With GGA-PBEsol, we obtain for Sc3HfTiN4 (C2/m) a formation energy of -1.81 eV/atom. With r²SCAN, we obtain for a neutral Mo vacancy (next to 5 Mo and 3 V) in VMo6 (R-3m) (28-atom cell, Mo-rich) (remark: doubtful) a defect formation energy of 3.82 eV. With optPBE-vdW, we obtain for the (110) surface of V5Pd7 (C2/m) (10.3 Å film) an E_vac − E_F of 4.86 eV. With N12, we obtain for Mg2PdSn2 (I4_1/amd) a cell volume per atom of 21.0 Å^3/atom. With r²SCAN, we obtain for the (010) SrCuCo2F8 surface (Cmmm) (7.2 Å thick film) an average nearest-neighbor distance ⟨d_NN⟩ of 2.030 Å, a slab thickness d between the centres of the outermost atoms of 6.268 Å and a minimum distance between any two atoms of 1.960 Å. With HISS+SOC, we obtain for WMoS3Se (Pmc2_1) a computed band gap E_g of 1.64 eV. Calculations on Sr4SiGe3F4 (Pm) with HSE yield a formation energy of -2.24 eV/atom. With HSEsol, we obtain for the (100) Rb2CaCl2I2 surface (I4/mmm) (5.3 Å thick film) (remark: doubtful: it includes the strain energy of another functional's geometry) a surface formation energy of 0.17 J m-2. Calculations on the (111) Zr3Sn surface (Pm-3m) (7.6 Å thick film) with r²SCAN+SOC (remark: doubtful: it includes the strain energy of another functional's geometry) yield a surface formation energy of 1.47 J m-2. With SG4, we obtain for the (010) Y3FeAg surface (P2_1/m) (5.7 Å thick film) a density of states within about 0.2 eV of the Fermi energy of 0.977 states/eV per atom. Calculations on Te substituting for Se (site 3 of 4) in GeSb4Se7 (P-3m1) (1 in 28) with r²SCAN+rVV10 yield a unit cell dimension a of 4.030 Å, a unit-cell parameter c of 22.66 Å, an average nearest-neighbor distance at the 3-coordinate dopant site of 2.968 Å and a volumetric strain based on volume per atom of 1.248 %. With HSE, we obtain for the (10-10) Al3PAs2 surface (P6_3mc) (3.4 Å thick film) a computed band gap E_g of 3.31 eV. With r²SCAN, we obtain for the (001) K2IrCl2Br4 surface (C2/m) (5.8 Å thick film) a surface formation energy of 0.09 J m-2. Calculations on a (110) film of HfTiNbSn (about 12 Å thick, with In for the outermost Sn) with rev-vdW-DF2 yield an E_vac − E_F of 4.69 eV. Calculations on a neutral Sr vacancy (V_Sr) in SrLaRu2Ge2 (P4mm) (supercell of 24 atoms) with r²SCAN yield a mean outward NN displacement Δr around the defect of -0.015 Å and a largest host-atom relaxation distance of 0.050 Å. Calculations on Au substituting for Be in BeH2O2 (P212121) (1 in 8) with M06-2X (remark: doubtful) yield a computed maximum gap around the Fermi energy of 5.338 eV. With r²SCAN+rVV10, we obtain for the (110) ordered Hg0.5Zn0.5Te surface (I-42d) (8.9 Å thick film) an ionization energy of 5.28 eV. With r²SCAN, we obtain for the (101) Sc6C2Bi3 surface (I4/mmm) (8.7 Å thick film) an average nearest-neighbor distance ⟨d_NN⟩ of 2.397 Å, a slab thickness d between the centres of the outermost atoms of 7.821 Å and a minimum distance between any two atoms of 2.061 Å. With AM05, we obtain for W on the Ti site (W_Ti) (4-fold site) in ZrTi2NiSi4 (Pm) (25% W doping) a density of states within about 0.4 eV of the Fermi energy of 0.521 states/eV per atom. With HSE, we obtain for the (010) Sc3GeTe2 surface (C2/c) (12.0 Å thick film) a density of states within about 0.2 eV of the Fermi energy of 0.505 states/eV per atom. With LDA, we obtain for the (001) surface of CuNiSbS3 (P212121) (12.1 Å film) (remark: doubtful: it includes the strain energy of another functional's geometry) a surface formation energy of 0.46 J m-2. With MACE-MPA-0 (machine-learned potential), we obtain for Hf3ZnO (Cmcm) a formation energy of -1.18 eV/atom. With r²SCAN, we obtain for the (010) NbCo6Al5 surface (Cmmm) (18.3 Å thick film) a computed band gap E_g of 0.00 eV. With HSE, we obtain for an atomically thin sheet of SrPb2O2Cl2 (C2/m) (N = 2 layers) a computed band gap E_g of 3.71 eV. Calculations on Al4Zr2C5 (R-3m) with SG4 yield a density of states within about 0.4 eV of the Fermi energy of 0.174 states/eV per atom. With GGA-PBEsol, we obtain for MnFe4Co2 (Fmm2) a unit cell dimension a of 2.771 Å, a lattice parameter b of 3.957 Å and a unit-cell parameter c of 27.66 Å. With GGA-PBEsol, we obtain for a neutral Rh-on-As antisite (Rh_As) (5-fold site) in Ca2TiRh4As3 (P-4m2) (supercell of 30 atoms) a density of states within about 0.4 eV of the Fermi energy of 0.588 states/eV per atom. Calculations on MnAgIn2SeS3 (Cm) with HSE yield a net magnetic moment μ of 0.57 μ_B/atom. With r²SCAN, we obtain for Ti on the Zr site (Ti_Zr) in cubic FeZrF6 (1-in-4 replacement) (remark: doubtful: the run may have ended in a false, metastable or unconverged electronic or spin state) a density of states within about 0.4 eV of the Fermi energy of 0.401 states/eV per atom and a spin polarisation of the electronic states near the Fermi level of -99.97 %. Calculations on a neutral Ca interstitial in Ca3Mg3In8 (C2/m) (28-atom cell) with GGA-PBEsol yield a density of states within about 0.4 eV of the Fermi energy of 0.400 states/eV per atom. With HSEsol, we obtain for the (11-20) SrPtAs surface (P-6m2) (10.6 Å thick film) a density of states within about 0.2 eV of the Fermi energy of 0.305 states/eV per atom. With GGA-PBEsol, we obtain for a neutral O vacancy (V_O) (site 3 of 3) in calcium pyroselenite (C2/c) (supercell of 32 atoms) a computed maximum gap around the Fermi energy of 1.853 eV and a computed energy gap between occupied and unoccupied states of 1.853 eV.